First-principles data

With hybrid DFT (HSE06), we obtain for O vacancy in amorphous Al2O3 stack with W(110) electrodes (3.7 Å from the electrode's outer plane at interface 1, in the amorphous Al2O3, at a site bonded to 3 Al, 8.8×10¹³ per cm²) (remark: one site in one model) a shortest distance across the vacancy, Al-Al of 2.65 Å.